Ga$_3$In$_3$Sb$_2$As$_4$ in P3m1 / GGA-PBEsol (remark: without LO-TO splitting) / maximum zone-center phonon frequency (no LO-TO splitting) 249 cm⁻¹
GeO, sheet / DFT-LDA / CBM depth below vacuum 3.49 eV
DyRu2BP in Cmcm / MACE-MPA-0 (machine-learned potential) / formation energy from the elements -0.73 eV per atom
NaRbCsAs in P6$_3$mc, at 1 GPa / DFT-LDA (remark: doubtful: the gap is so narrow that the bands may be inverted) / average electron effective mass 0.11 m0
CdTi$_4$C$_2$As in P$\bar{6}$m2 / SevenNet-0 (machine-learned potential) / frequency of the lowest Γ-point optical mode (negative values denote imaginary frequencies) 59.57 cm⁻¹
Al$_2$CdO$_4$ in P2$_1$/m, -2% biaxial strain in the (001) plane / PET-MAD-S 1.6 (machine-learned potential) / strain-induced change in total energy 9.011 meV per atom / average of the two in-plane principal stresses (tension taken as positive) -7.457 GPa
Sn7S2Se2Te3 in R-3m, -2.4% biaxial strain in the (0001) plane / r2SCAN meta-GGA / volume per atom 27.8 A^3/atom
GaNbO4 in P1 / HSE06 hybrid DFT / theoretical energy band gap 4.12 eV